Calculated properties

Formula	Symmetry	Case	Theory	Result
VTiGeC	P-3m1	-	DFT (r2SCAN)	shear modulus 121 GPa; E-modulus 297 GPa
SnHgNa<sub>2</sub>S<sub>4</sub>	I-4	-	r2SCAN+rVV10	average volume per atom 26 Å³ per atom
TiZrN<sub>2</sub>	R-3m	-	DFT (r2SCAN)	mass per unit volume 6.43 g/cm^3; decomposition energy (negative if stable) 60 meV/atom; cohesive energy of the solid 6.88 eV/atom; N(E<sub>F</sub>) 0.39 per eV per atom
NiWO4	P2/c	(010) surface	r2SCAN+U	surface formation energy 0.8 J/m²
ScZr5N4	C2/m	dilute Pd solute	DFT (r2SCAN)	ΔH<sub>sol</sub>(Pd) 1.48 eV; Pd dissolution enthalpy under solute-saturated conditions 2.83 eV; ΔV per Pd atom -2.4 Å3
sodium pentafluorotellurate(IV)	Pnma	-	r2SCAN+rVV10	formation enthalpy -2.5 eV/atom
NaYSe2	R-3m	-	the study of doping limits (r2SCAN+rVV10, against HSE06's band edges)	lowest Fermi level attainable by p-type doping, referenced to the VBM 0.24 eV; n-type Fermi-level pinning position below the conduction band edge -0.565 eV
TaHfB<sub>3</sub>	Cmcm	-	r2SCAN+rVV10	shear modulus 211 GPa; E-modulus 499 GPa
ScCsO<sub>2</sub>	Fd-3m	-	DD-r2SCANH with spin-orbit coupling	theoretical E<sub>g</sub> 6.0 eV
Sc<sub>2</sub>N(111) slab	Fd-3m	-	DFT (r2SCAN)	surface formation energy 1.8 J/m²
Sn<sub>23</sub>Rh<sub>36</sub>Mn	R3	spin-restricted	DFT (r2SCAN)	mass per unit volume 10.17 g/cm^3; cohesive energy of the solid 4.86 eV/atom; N(E<sub>F</sub>) 0.638 per eV per atom
Nb<sub>2</sub>BS MAX phase	-	-	r2SCAN+D4	elongation ratio of the Wulff shape 1; flatness of the equilibrium crystal shape 1.32; surface area fraction of the dominant form on the equilibrium crystal shape 38 %; area-averaged γ of the equilibrium crystal shape (ECS) 2.05 J/m²; nanoparticle formation energy (size 5 nm) -0.821 eV/atom; Wulff shape sphericity Ψ 0.92